Calculated properties

HfNb2Sn(100) surface (No. 11), film thickness 12.7 Å by HSE06 => work function 3.83 eV
AgZnCdTlS4 (No. 82) by SOGGA => volume 23.0 Å³/atom
HgZn2S3 (No. 156) by PBEsol => mean electron effective mass 0.10 m_e
CaNb6Sn6 (No. 191), Bi substituting for Sn (site 2 of 3), 1 out of 18 by r2SCAN => density of states within about 0.4 eV of the Fermi level 0.450 states/eV per atom
ZrWCoSi2 (I-4m2) by rVV10 => net magnetic moment 0.23 μB/atom
CaPdCd (Pnma) by LDA => calculated band gap 0.00 eV
Cs2PdS2(010) surface (No. 71), film thickness 14.7 Å by PBEsol => electron affinity 2.97 eV
HgZnSeTe (Pmn21), (110) surface, 7.7 Å film by WC => electron affinity 4.21 eV